Computed values

Task: estimate the DFT-r2SCAN result for an In atom (bonded to 7 O; 3.90 Å from the defect) at an O vacancy (charge 0; the missing O was bonded to 4 In; nearest metals In at 1.8 Å, In at 1.9 Å, In at 2.4 Å, In at 2.5 Å and Ga at 3.5 Å) in amorphous indium-gallium oxide (2:1 In:Ga) (remark: not checked against measurements; a learned potential made the glass; with the core hole its sign may differ).
Answer: initial-state In 1s binding-energy shift (relative to its element's mean in the defect-free film) 0.15 eV and initial-state In 1s binding-energy shift (relative to the same atom without the defect) -0.06 eV

Q: What does DFT-r2SCAN give for an In atom (bonded to 6 O; 3.68 Å from the defect) at interstitial H (charge -1; as H on metal; nearest metals Zn at 1.8 Å, In at 1.9 Å, Zn at 2.3 Å, Zn at 2.9 Å and In at 3.5 Å) in amorphous indium-zinc oxide (2:1 In:Zn) (remark: not checked against measurements; a learned potential made the glass; usually not the lowest form at this charge; without the cell's charged background, about 0.2 eV higher per unit of positive charge; with the core hole its sign may differ)?
A: The initial-state In 1s binding-energy shift (relative to its element's mean in the defect-free film) is -0.32 eV and the initial-state In 1s binding-energy shift (relative to the same atom without the defect) is 0.07 eV.